Within r²SCAN, RuPtZnAl (F4̄3m) is found to have a bulk modulus B of 215 GPa.

(NH₄)₂In₂B₂P₄O₁₆(OH)₂ (P1̄) was studied in r²SCAN, where its bulk modulus B equals 64 GPa.

Within r2SCAN+rVV10, cubic antiperovskite Sr₃GeO is found to have a bulk modulus B of 53 GPa.

Within r²SCAN, LaAg₇Al₅ (Imm2) is found to have a bulk modulus B of 96 GPa.

Within r2SCAN+rVV10, LiBH₄·H₂O (P2₁/c) is found to have a bulk modulus B of 14 GPa.

FeGaV₃Se₈ (R3m) was studied in r²SCAN, where its bulk modulus B equals 58 GPa.

Within r2SCAN+U, NaMn₃(HPO₄)₂(PO₄) (C2/c) is found to have a bulk modulus B of 98 GPa.

Within r²SCAN, Rh2CrSn (I4/mmm) is found to have a bulk modulus B of 188 GPa.

La₂Ni₅Ga₄ (Fmmm) was studied in r²SCAN, where its bulk modulus B equals 107 GPa.

Within r2SCAN+rVV10, RbDy₂CuSe₄ (Cmcm) is found to have a bulk modulus B of 53 GPa.

Y₃Rh₈Pt (R3̄m) was studied in r²SCAN, where its bulk modulus B equals 182 GPa.

CuAuSeS₃ (P2₁/m) was studied in r²SCAN, where its bulk modulus B equals 43 GPa.

Within r²SCAN, Ni₄PdAu (F4̄3m) is found to have a bulk modulus B of 195 GPa.

Hf3SiC2 (P63/mmc) was studied in r²SCAN, where its bulk modulus B equals 190 GPa.

NaCdAs (Pnma) was studied in r²SCAN, where its bulk modulus B equals 45 GPa.

Within r²SCAN, Sc₄Ir₂CuZn (R3̄m) is found to have a bulk modulus B of 131 GPa.

Within r²SCAN, Sc₇Au₂S₂ (Imm2) is found to have a bulk modulus B of 89 GPa.

PbBiO(PO₄) (P1̄) was studied in r²SCAN, where its bulk modulus B equals 45 GPa.

Ta₆NbPd (Cmmm) was studied in r²SCAN, where its bulk modulus B equals 201 GPa.

YHfCo₂Zn (Imm2) was studied in r²SCAN, where its bulk modulus B equals 117 GPa.

Within r2SCAN+rVV10, Cs₂Pt₃USe₆ (Fmmm) is found to have a bulk modulus B of 28 GPa.

h-magnesia was studied in r²SCAN, where its bulk modulus B equals 138 GPa. When MgO (periclase, Fm-3m) is measured, the bulk modulus is 162.2 GPa (adiabatic, ultrasonic).

Within r²SCAN, LaAg6Ga2 (P4/mmm) is found to have a bulk modulus B of 89 GPa.

BaCu(CO₃)F₂ (P6₃/m) was studied in r²SCAN, where its bulk modulus B equals 73 GPa.

CaZn₂Al₆ (P4/mmm) was studied in r²SCAN, where its bulk modulus B equals 76 GPa.

CaIr₂GaGe (P4/nmm) was studied in r²SCAN, where its bulk modulus B equals 146 GPa.

Within r²SCAN, SrLa₂In₉ (P4/mmm) is found to have a bulk modulus B of 48 GPa.

La₂ScVO₆ (P2₁/c) was studied in r2SCAN+U, where its bulk modulus B equals 171 GPa.

Co2Fe3W(PO4)6 (R3) was studied in r2SCAN+U, where its bulk modulus B equals 144 GPa.

MnPtF₆ (R3̄) was studied in r2SCAN+U, where its bulk modulus B equals 30 GPa.

YTiPd₆ (P4/mmm) was studied in r²SCAN, where its bulk modulus B equals 162 GPa.

Within r²SCAN, Dy₅Ni₂Sb (I4/mcm) is found to have a bulk modulus B of 69 GPa.